Simulation summary

crystal	space group	system	observed	functional	result
NiOsO4	Cmmm, No. 65	double counting: following, bands: r2scan, kelvin: 600	-	r²SCAN+DMFT at 600 K	spectral weight on magnetic ions normalised to the total at the poorer edge of the DMFT energy gap, assigned 0 if there is no gap or a broad band sets it 0.00 %
RhZn	Pm-3m	-	-	r²SCAN	bulk modulus 196 GPa
ZB InP	-	-	density 4810 kg/m³, or 4.81 g/cm³ (zincblende, 298 K), cohesive energy 3.48 eV per atom	r²SCAN+rVV10	ρ 4.75 g/cm³; E_coh per atom 3.45 eV/atom
Mn5SiB2	I4/mcm, No. 140	-	-	r²SCAN+DMFT at 600 K with a fixed double counting	spectral weight on magnetic ions normalised to the total at the poorer edge of the DMFT energy gap, assigned 0 if there is no gap or a broad band sets it 0.00 %; site-averaged persistent magnetic moment μ_Mn in DMFT 0.95 μB